DFT-r2SCAN gives monoclinic CaZnAl [#12] a shear modulus μ of 37.0 GPa, a Young's modulus of 90.1 GPa, a Poisson's ratio ν of 0.22, a calculated density of 3.41 g/cm3, a bulk modulus −V(∂P/∂V) of 52.9 GPa and an elastic anisotropy index Aᵁ of 0.38.
DFT-r2SCAN predicts that orthorhombic Ti₂WSi₆ [#21] has a shear modulus μ of 151 GPa, a Young's modulus of 353 GPa, a Poisson's ratio ν of 0.17, a calculated density of 6.04 g/cm3, a bulk modulus −V(∂P/∂V) of 177 GPa and an elastic anisotropy index Aᵁ of 0.11.
DFT-r2SCAN gives orthorhombic ZrNiIr [#74] a shear modulus μ of 97.1 GPa, a Young's modulus of 254 GPa, a Poisson's ratio ν of 0.31, a calculated density of 12.4 g/cm3, a bulk modulus −V(∂P/∂V) of 224 GPa and an elastic anisotropy index Aᵁ of 0.20.
DFT-r2SCAN gives tetragonal Ba₃Hf₂O₇ [#139] a shear modulus μ of 74.5 GPa, a Young's modulus of 189 GPa, a Poisson's ratio ν of 0.27, a calculated density of 7.70 g/cm3, a bulk modulus −V(∂P/∂V) of 134 GPa and an elastic anisotropy index Aᵁ of 0.30.
DFT-r2SCAN predicts that orthorhombic BiIrS [#29] has a shear modulus μ of 82.6 GPa, a Young's modulus of 207 GPa, a Poisson's ratio ν of 0.25, a calculated density of 12.1 g/cm3, a bulk modulus −V(∂P/∂V) of 139 GPa and an elastic anisotropy index Aᵁ of 0.16. Experiment gives BiIrS (pyrite type, P213) a density of 12.41 g/cm³ (298 K, ordered, X-ray density).
DFT-r2SCAN gives cubic ZnMn₄S₈ [#216] a shear modulus μ of 28.3 GPa, a Young's modulus of 73.9 GPa, a Poisson's ratio ν of 0.31, a calculated density of 3.71 g/cm3, a bulk modulus −V(∂P/∂V) of 63.6 GPa and an elastic anisotropy index Aᵁ of 0.93.
DFT-r2SCAN predicts that tetragonal Ca₂YPd₉ [#123] has a shear modulus μ of 38.8 GPa, a Young's modulus of 105 GPa, a Poisson's ratio ν of 0.35, a calculated density of 9.10 g/cm3, a bulk modulus −V(∂P/∂V) of 117 GPa and an elastic anisotropy index Aᵁ of 1.4.
DFT-r2SCAN predicts that orthorhombic VCoNi₆ [#38] has a shear modulus μ of 105 GPa, a Young's modulus of 272 GPa, a Poisson's ratio ν of 0.29, a calculated density of 8.92 g/cm3, a bulk modulus −V(∂P/∂V) of 217 GPa and an elastic anisotropy index Aᵁ of 1.0.
DFT-r2SCAN predicts that pyrochlore-type PbTcO₃ has a shear modulus μ of 77.3 GPa, a Young's modulus of 200 GPa, a Poisson's ratio ν of 0.29, a calculated density of 8.41 g/cm3, a bulk modulus −V(∂P/∂V) of 163 GPa and an elastic anisotropy index Aᵁ of 0.15.
DFT-r2SCAN gives hexagonal Co₆Si₂B [#189] a shear modulus μ of 100 GPa, a Young's modulus of 262 GPa, a Poisson's ratio ν of 0.31, a calculated density of 7.73 g/cm3, a bulk modulus −V(∂P/∂V) of 228 GPa and an elastic anisotropy index Aᵁ of 0.72.
DFT-r2SCAN predicts that tetragonal Mg₆InAl [#123] has a shear modulus μ of 24.6 GPa, a Young's modulus of 62.7 GPa, a Poisson's ratio ν of 0.28, a calculated density of 2.78 g/cm3, a bulk modulus −V(∂P/∂V) of 46.5 GPa and an elastic anisotropy index Aᵁ of 0.10.
r²SCAN+rVV10 gives Y3Bi2Sb [P-3m1] a shear modulus μ of 38.3 GPa, a Young's modulus of 95.3 GPa, a Poisson's ratio ν of 0.24, a calculated density of 7.30 g/cm3, a bulk modulus −V(∂P/∂V) of 62.3 GPa and an elastic anisotropy index Aᵁ of 1.1.
DFT-r2SCAN predicts that tetragonal Ca₂InGe₂ [#127] has a shear modulus μ of 37.1 GPa, a Young's modulus of 89.9 GPa, a Poisson's ratio ν of 0.21, a calculated density of 4.71 g/cm3, a bulk modulus −V(∂P/∂V) of 51.7 GPa and an elastic anisotropy index Aᵁ of 0.38.
DFT-r2SCAN gives tetragonal TaNb₁₄In [#123] a shear modulus μ of 39.3 GPa, a Young's modulus of 109 GPa, a Poisson's ratio ν of 0.39, a calculated density of 9.08 g/cm3, a bulk modulus −V(∂P/∂V) of 170 GPa and an elastic anisotropy index Aᵁ of 0.53.
DFT-r2SCAN gives monoclinic ZnNb₂Se₄ [#12] a shear modulus μ of 33.9 GPa, a Young's modulus of 89.2 GPa, a Poisson's ratio ν of 0.32, a calculated density of 6.66 g/cm3, a bulk modulus −V(∂P/∂V) of 80.1 GPa and an elastic anisotropy index Aᵁ of 1.8.
DFT-r2SCAN predicts that triclinic AgAu₂Al₂ [#2] has a shear modulus μ of 37.5 GPa, a Young's modulus of 101 GPa, a Poisson's ratio ν of 0.35, a calculated density of 10.9 g/cm3, a bulk modulus −V(∂P/∂V) of 106 GPa and an elastic anisotropy index Aᵁ of 0.89.
r²SCAN+rVV10 gives tetragonal RbCaBr₂Cl [#127] a shear modulus μ of 11.7 GPa, a Young's modulus of 30.5 GPa, a Poisson's ratio ν of 0.30, a calculated density of 3.20 g/cm3, a bulk modulus −V(∂P/∂V) of 24.8 GPa and an elastic anisotropy index Aᵁ of 0.82.
DFT-r2SCAN predicts that monoclinic La₂NiPdCu [#11] has a shear modulus μ of 15.2 GPa, a Young's modulus of 41.7 GPa, a Poisson's ratio ν of 0.37, a calculated density of 7.70 g/cm3, a bulk modulus −V(∂P/∂V) of 52.7 GPa and an elastic anisotropy index Aᵁ of 2.0.
r²SCAN+rVV10 predicts that orthorhombic PCl₃ [#62] has a shear modulus μ of 4.7 GPa, a Young's modulus of 11.9 GPa, a Poisson's ratio ν of 0.28, a calculated density of 2.07 g/cm3, a bulk modulus −V(∂P/∂V) of 8.9 GPa and an elastic anisotropy index Aᵁ of 0.29.
DFT-r2SCAN predicts that monoclinic LiDyO₂ [#14] has a shear modulus μ of 50.7 GPa, a Young's modulus of 133 GPa, a Poisson's ratio ν of 0.31, a calculated density of 6.46 g/cm3, a bulk modulus −V(∂P/∂V) of 110 GPa and an elastic anisotropy index Aᵁ of 0.55.
DFT-r2SCAN predicts that orthorhombic MgCu₂P₄ [#70] has a shear modulus μ of 44.6 GPa, a Young's modulus of 115 GPa, a Poisson's ratio ν of 0.29, a calculated density of 3.94 g/cm3, a bulk modulus −V(∂P/∂V) of 90.9 GPa and an elastic anisotropy index Aᵁ of 0.39.
DFT-r2SCAN predicts that LaRh2Ge2 [I4/mmm] has a shear modulus μ of 69.2 GPa, a Young's modulus of 175 GPa, a Poisson's ratio ν of 0.27, a calculated density of 8.71 g/cm3, a bulk modulus −V(∂P/∂V) of 123 GPa and an elastic anisotropy index Aᵁ of 0.47.
DFT-r2SCAN gives monoclinic Bi₂ZnO₄ [#12] a shear modulus μ of 29.6 GPa, a Young's modulus of 76.2 GPa, a Poisson's ratio ν of 0.29, a calculated density of 8.62 g/cm3, a bulk modulus −V(∂P/∂V) of 58.1 GPa and an elastic anisotropy index Aᵁ of 1.8.
DFT-r2SCAN predicts that cubic Sr₃Ir₄In₄ [#217] has a shear modulus μ of 36.6 GPa, a Young's modulus of 96.9 GPa, a Poisson's ratio ν of 0.32, a calculated density of 9.13 g/cm3, a bulk modulus −V(∂P/∂V) of 92.1 GPa and an elastic anisotropy index Aᵁ of 0.29.